Calculated properties

Task: estimate the DD-RSH-CAM result for the Na<sub>i</sub> defect in Ge<sub>4</sub>SeS<sub>3</sub> in P-1 (chemically ordered alloy) (remark: the carriers may be the host's own; a lower state may be missing; a further charge may be stable; this method missed its lab check).
Answer: stable dopant charge state q (the only one) 1 e

Task: estimate the DD-RSH-CAM result for Er substituting for In in indium nitride (remark: this method missed its lab check).
Answer: stable dopant charge state q (the only one) 0.00 e

Task: estimate the r²SCAN with HSE06 band edges result for Sb on P's site in GaAl3P4 in P-43m (an ordered alloy).
Answer: stable dopant charge state q (the only one) 0.00 e

Q: What does DD-RSH-CAM give for the Ar<sub>i</sub> defect in BiSbTe<sub>3</sub> in P2/m (chemically ordered alloy) (remark: a lower state may be missing; this method missed its lab check)?
A: The stable dopant charge state q (the only one) is 0.00 e.